Computed values

According to r2SCAN+U, a monoclinic MgTi5O10(001) slab (space group P21) has an E_ads(H2O) on a metal or metalloid ion of -0.93 eV, an E_ads(NH3) on a metal or metalloid ion of -1.11 eV and a H2O adsorption energy minus NH3 adsorption energy on a metal/metalloid cation of 0.17 eV.